Calculated properties

| crystal | symmetry | system | method | remark | result |
|---|---|---|---|---|---|
| cubic rhodium aluminide | Pm-3m, No. 221 | V_Al–O complex, 4 Al and 1 Rh around O, one Rh hop giving V_Rh + Rh_Al, vacancy E_f included, relative to O in O2(g) and removed Al in its elemental phase | RPBE on rescaled r2SCAN geometries | not checked against measurements | solution energy (without zero-point energy) 2.15 eV; solution energy (with zero-point energy from r2SCAN) 2.17 eV |
| cubic nickel monoaluminide | Pm-3m, No. 221 | nitrogen in an interstitial position, N at its most stable position, relative to N2 gas | r2SCAN+rVV10 on rescaled r2SCAN geometries | not checked against measurements | solution energy (without zero-point energy) 1.39 eV; solution energy (with zero-point energy from r2SCAN) 1.42 eV |
| cubic RuTi | Pm-3m, No. 221 | molybdenum on the ruthenium site | RPBE on r2SCAN geometries | not checked against measurements | solution energy (against bulk Mo and bulk Ru) 0.94 eV |
| non-crystalline Si3N4 | - | one H2 molecule, lowest-energy interstitial site of one cell, centre 2.55 Å from the nearest pristine host atom, shortest contact with the host H···N 2.20 Å | r2SCAN+rVV10 | not checked against measurements; a learned potential made the glass; for the intact gas, which may also react with the glass | solution energy (from the free gas, negative if bound) 0.05 eV; zero-point correction to the solution energy 0.14 eV |
| tetragonal copper dialuminide | I4/mcm, No. 140 | V_Al–Cl complex, Cl with 4 Al and 2 Cu neighbors, incl. Al vacancy formation, μ_Cl from HCl with H2 as product, μ_Al from pure Al | DFT-r2SCAN | not checked against measurements | solution energy (without zero-point energy) 1.98 eV; solution energy (with zero-point energy) 1.97 eV |
| non-crystalline Al2SiO5 | - | one triplet O2 molecule, lowest-energy interstitial site of one cell, centre 2.49 Å from the nearest pristine host atom, shortest contact with the host O···Al 2.22 Å | r2SCAN on r2SCAN+rVV10 geometries | not checked against measurements; a learned potential made the glass; the search can miss sites where the gas takes an electron or reacts | solution energy (from the free gas, negative if bound) 0.28 eV |
| an extra Na atom in amorphous TeO2 | - | charge +1, Fermi level at mid-gap, mean over cells' lowest sites | DD-PBE0 on r2SCAN geometries | not checked against measurements; a learned potential made the glass | solution energy (against a free Na atom) -3.32 eV |
| orthorhombic titanium disilicide | Fddd, No. 70 | palladium on the silicon site, chemical potentials bounded by the elemental phases or spontaneous vacancy formation, competing compounds not considered | RPBE on r2SCAN geometries | not checked against measurements | solution energy (Ti-rich, Pd from bulk Pd) 0.25 eV; solution energy (Si-rich, Pd from bulk Pd) 1.03 eV |
| B-doped silica glass with B/Si = 4/15 (simulated as Si30B8O72) | - | one Ar atom, lowest-energy interstitial site of one cell, centre 3.39 Å from the nearest pristine host atom, shortest contact with the host Ar···O 3.41 Å | r2SCAN+rVV10 | not checked against measurements; the glass is a bond-switching model | solution energy (from the free gas, negative if bound) -0.26 eV; zero-point correction to the solution energy 0.00 eV |
| interstitial Sb in amorphous SiO2 | - | in the 0 charge state, mean over the most stable site of each cell | PBEsol on r2SCAN geometries | not checked against measurements; a learned potential made the glass | solution energy (against bulk Sb) 2.94 eV; solution energy (against a free Sb atom) -0.16 eV |
| interstitial Cu in amorphous SiO2 | - | defect charge +2, EF at mid-gap, mean over cells (lowest-energy site in each) | r2SCAN+rVV10 on r2SCAN geometries | not checked against measurements; a learned potential made the glass | solution energy (against bulk Cu) 4.81 eV; solution energy (against a free Cu atom) 0.68 eV |
| tetragonal titanium trialuminide | I4/mmm, No. 139 | tantalum on the aluminum site, most favorable crystallographically distinct site | PBEsol on r2SCAN geometries | not checked against measurements | solution energy (against bulk Ta and bulk Al) 0.72 eV |
| interstitial Ru in a-SiCN:H with 39 at.% H | - | defect charge +2, EF at mid-gap, mean over cells (lowest-energy site in each) | HSE06 on r2SCAN geometries | not checked against measurements; the glass is a bond-switching model; the glass settled further in some cells | solution energy (against a free Ru atom) -1.43 eV |
| single Sb impurity in carbon-doped silicon oxide (SiCOH) with 25% CH2 bridging | - | defect charge +1, EF at mid-gap, mean over cells (lowest-energy site in each) | PBEsol on r2SCAN geometries | not checked against measurements; the glass is a bond-switching model | solution energy (against bulk Sb) 3.01 eV; solution energy (against a free Sb atom) -0.09 eV |
| an extra Sr atom in organosilicate glass (SiCOH) with one methyl group to each Si | - | charge 0, mean over cells' lowest sites | r2SCAN+rVV10 on r2SCAN geometries | not checked against measurements; the glass is a bond-switching model | solution energy (against bulk Sr) -0.18 eV; solution energy (against a free Sr atom) -2.16 eV |
| non-crystalline SiCN hydrogenated to 21 at.% H (cell formula Si46N32C26H28) | - | one Ne atom, lowest-energy interstitial site of one cell, centre 2.34 Å from the nearest pristine host atom, shortest contact with the host Ne···H 2.35 Å | r2SCAN on r2SCAN+rVV10 geometries | not checked against measurements; the glass is a bond-switching model; bonds of the glass change; counted from a lower form of the glass | solution energy (from the free gas, negative if bound) -0.05 eV |
| single Rh atom inserted into an amorphous SiN:H network with 20 at.% H | - | in the 0 charge state, mean over the most stable site of each cell | DD-PBE0 on r2SCAN geometries | not checked against measurements; the glass is a bond-switching model; the glass settled further in some cells; the guest binds to a flaw of the glass in some cells | solution energy (against a free Rh atom) -3.02 eV |
| HfN | Fm-3m | interstitial Mn | optB86b-vdW on r2SCAN geometries | not checked against measurements | solution energy (against bulk Mn) 7.24 eV |
| cubic titanium nitride | Fm-3m, No. 225 | sodium on the titanium site, chemical potentials bounded by the elemental phases or spontaneous vacancy formation, competing compounds not considered | optB86b-vdW on r2SCAN geometries | not checked against measurements | solution energy (Ti-rich, Na from bulk Na) 2.25 eV; solution energy (N-rich, Na from bulk Na) -0.27 eV |
| hexagonal tantalum disilicide | P6222, No. 180 | V_Si–F complex, F coordinated by 1 Si and 1 Ta, vacancy formation energy included, F referenced to F2 gas and removed Si to elemental Si | RPBE on rescaled r2SCAN geometries | not checked against measurements | solution energy (without zero-point energy) 0.54 eV; solution energy (with zero-point energy from r2SCAN) 0.57 eV |
| interstitial Ru in PSG, P/Si = 0.125 | - | defect charge +1, EF at mid-gap, mean over cells (lowest-energy site in each) | r2SCAN+rVV10 on r2SCAN geometries | not checked against measurements; the glass is a bond-switching model | solution energy (against bulk Ru) 4.27 eV; solution energy (against a free Ru atom) -2.40 eV |
| an extra Mg atom in amorphous sp²-bonded BN | - | charge 0, mean over cells' lowest sites | HSE06 on r2SCAN geometries | not checked against measurements; the glass is a bond-switching model; the glass settled further in some cells | solution energy (against a free Mg atom) -3.16 eV |
| cubic molybdenum | Im-3m, No. 229 | helium in an interstitial position, ground-state configuration, He in 4-fold Mo coordination, gaseous He as reservoir | PBEsol on rescaled r2SCAN geometries | not checked against measurements | solution energy (without zero-point energy) 5.18 eV; solution energy (with zero-point energy from r2SCAN) 5.27 eV |
| an extra Rh atom in amorphous HfSiO4 | - | charge 0, mean over cells' lowest sites | PBEsol on r2SCAN geometries | not checked against measurements; a learned potential made the glass | solution energy (against bulk Rh) 3.04 eV; solution energy (against a free Rh atom) -3.63 eV |